We ran r2SCAN+U on TiMnSr2O6 (No. 123) and found that its per-atom electron population of the occupied Mn(3d) states is 4.8, its Mn 3d-band center vs. VBM (occupied states) is -4.35 eV, its per-atom electron population of the occupied Ti(3d) states is 1.9, its Ti 3d-band center vs. VBM (occupied states) is -3.48 eV, its per-atom electron population of the occupied O(2p) states is 5.1 and its O 2p-band center vs. VBM (occupied states) is -2.40 eV.
When Ru2VSc (No. 123) is calculated with r2SCAN, the volume is 15 Å3/atom.
We ran r2SCAN shifted to the HSE06 gap on NaPuO5As (No. 15) and found that its static index of refraction (electronic only) is 1.83, its electronic part of the relative permittivity (εel) is 3.35, its RI at 589 nm is 1.89, its optical anisotropy Δn in the long-wavelength limit is 0.293, its Δn(589 nm) is 0.384 and its constringence is 15.
When Mn2ZrF8·6H2O (No. 15) is calculated with HSE06, the computed Eg is 5.5 eV.
We ran r2SCAN on InZnON (No. 26) and found that its avg. Bader vol. (Zn) is 11.2 Å^3, its avg. Bader vol. (In) is 14.9 Å^3, its avg. Bader vol. (O) is 13.6 Å^3 and its avg. Bader vol. (N) is 15.0 Å^3.
We ran r2SCAN on Cu2Pt8Fe (No. 12) and found that its largest spin magnetic moment in an atom-centered sphere is 3.53 μ_B.
When CoW4Ti9 (No. 194) is calculated with r2SCAN, the Fermi-level DOS projected onto Ti 3d orbitals (per eV per Ti atom) is 0.97, the Fermi-level DOS projected onto W 5d orbitals (per eV per W atom) is 0.69 and the Fermi-level DOS projected onto Co 3d orbitals (per eV per Co atom) is 0.51.
When Nb3MnO8 (No. 8) is calculated with HSE06, the largest absolute integrated magnetization in any Mn atomic sphere is 4.08 μ_B and the largest absolute integrated magnetization in any Nb atomic sphere is 0.33 μ_B.
When Ba2GeTe2S2 (No. 11) is calculated with r2SCAN+rVV10, the single-crystal elastic constant C11 is 49.9 GPa, the single-crystal elastic constant C12 is 19.8 GPa, the single-crystal elastic constant C13 is 21.9 GPa, the single-crystal elastic constant C22 is 61.0 GPa, the single-crystal elastic constant C23 is 18.3 GPa and the single-crystal elastic constant C33 is 56.1 GPa.
We ran r2SCAN on AlCoGd3S7 (No. 173) and found that its magnetization M is 0.8 μB/atom.
When CaMnIn4O8 (R3m) is calculated with r2SCAN+U, the logarithmic volume derivative of the magnetic moment is 0.04 and the bulk modulus of elasticity is 142 GPa.
We ran r2SCAN+U on CrBa2O4 (No. 62) and found that its ∂Eg/∂p is -19.5 meV/GPa, its computed volume deformation potential of the band gap aV is 1.29 eV, its computed rate of change of the minimum vertical gap with the natural logarithm of volume is 1.16 eV, its logarithmic volume derivative of the magnetic moment is 0.08 and its bulk modulus of elasticity is 66.2 GPa.
When ZnPtPd6 (No. 123) is calculated with r2SCAN, the E_f is -0.2 eV per atom.
When NiPSe3 (C2/m) is calculated with HSE06, the computed minimum direct energy gap is 2.42 eV. In the lab, NiPSe3 (C2/m) shows an optical gap of 1.2 eV.
When CaGa2O4 (P21/c) is calculated with r2SCAN, the single-crystal elastic constant C46 is 5.8 GPa.
We ran r2SCAN on YIr2B2 (Fddd) and found that its average Bader charge of Y is 1.87 e, its average Bader charge of Ir is -1.01 e and its average Bader charge of B is 0.08 e.